Simulation summary

optB88-vdW//rev-vdW-DF2 gives cyclo[C(CHCH$_{2}$)CHCHCHCH]* → cyclo[C(CCH$_{2}$)CHCHCHCH]* + H* on Ru/Si-terminated CsCl-type RuSi(110) (remark: the same calculation in rev-vdW-DF2 missed its lab check; the barrier may be too low, as DFT didn't follow the whole path) a forward barrier E$_{a}$,fwd, referenced to the adsorbed reactant of 1.44 eV.
optB88-vdW//rev-vdW-DF2 predicts that the elementary step Al(CH$_{3}$)Cl$_{2}$* + * → Al(CH$_{3}$)Cl* + Cl* on RuAl(100) with Al termination (remark: the same calculation in rev-vdW-DF2 missed its lab check) has a forward barrier E$_{a}$,fwd, referenced to the adsorbed reactant of 0.50 eV and an energy of the activated complex relative to the reactant in the gas phase of -1.75 eV.
optB88-vdW//rev-vdW-DF2 gives the reaction Ir(hfac)(CO)2* → Ir(CF3C(O)CC(CF3)O)(CO)2* + H* on Ir(111) (hfac: hexafluoroacetylacetonate) (remark: the same calculation in rev-vdW-DF2 missed its lab check) a forward barrier E$_{a}$,fwd, referenced to the adsorbed reactant of 1.18 eV and an energy of the activated complex relative to the reactant in the gas phase of -1.66 eV.
optB88-vdW//rev-vdW-DF2 predicts that the reaction C2H2* → 2 CH* on N/Ti-terminated TiN(100) (remark: the same calculation in rev-vdW-DF2 missed its lab check) has a forward barrier E$_{a}$,fwd, referenced to the adsorbed reactant of 1.53 eV and an energy of the activated complex relative to the reactant in the gas phase of 0.85 eV.
optB88-vdW//rev-vdW-DF2 predicts that SiFI_ad → SiI_ad + F_ad on RhSi(011) (MnP-type, Si-terminated, axes b < a < c) (remark: the same calculation in rev-vdW-DF2 missed its lab check) has a forward barrier E$_{a}$,fwd, referenced to the adsorbed reactant of 0.52 eV.
rev-vdW-DF2 predicts that the dissociation of adsorbed CH$_{2}$C(CH$_{2}$)CHO into adsorbed CH$_{2}$C(CH$_{2}$)CO and H on Ru(10-11) (remark: this method missed its lab check) has a forward barrier E$_{a}$,fwd, referenced to the adsorbed reactant of 0.49 eV.
rev-vdW-DF2 predicts that the reaction AlClF* → AlF* + Cl* on Al-terminated Al3Ti(110) (remark: this method missed its lab check) has a forward barrier E$_{a}$,fwd, referenced to the adsorbed reactant of 0.45 eV.
r2SCAN+rVV10//rev-vdW-DF2 predicts that detachment of N(CH$_{3}$)$_{2}$ from the Mo adatom of Mo(N(CH$_{3}$)$_{2}$)* on Mo(321), with N(CH$_{3}$)$_{2}$ remaining on the surface (remark: the same calculation in rev-vdW-DF2 missed its lab check) has a forward barrier E$_{a}$,fwd, referenced to the adsorbed reactant of 0.35 eV.